Calculated properties

compound	symmetry	system	theory	calculated electronic band gap [eV]	measured
orthorhombic ordered Hf0.5Ti0.5Nb3	Cmmm	-	PBEsol+DMFT	0.00	-
rhombohedral ordered Ga0.6Al0.4P0.2As0.8	R3m	-0.8% [11-20] uniaxial strain	r2SCAN	1.53	-
In7As2Sb5	R3m	-0.75% uniaxial strain along [11-20]	PBEsol	0.00	-
monoclinic GaInCdSe2Te2	C2	at 1 GPa	HSEsol	1.79	-
orthorhombic CN2OS2	P2_12_12_1	at 4 GPa	r2SCAN+D3(BJ)	2.18	-
ilmenite-type MnGeO3	R-3	-	HSE06	3.63	-
monoclinic WLi2OF5	Cm	-	HSE06	0.00	-
orthorhombic GaInO3	Cmc2_1	+0.75% [100] uniaxial strain	RS-DDH	3.99	unstrained GaInO3 (β-Ga2O3 type, C2/m): band gap 3.3 eV (approximate)
orthorhombic In2Sc2LuN5	Imm2	-	HISS+SOC	2.87	-
Lu4N2S2Se	C2/m	-	PBEsol	1.24	-
rhombohedral Hg7Se2Te5	R3m	-	HSE06	0.00	-
orthorhombic GeSe	-	under biaxial strain of -1.5% in the (001) plane	HSE06	1.28	unstrained GeSe (orthorhombic distorted rocksalt, Pnma): band gap 1.1 eV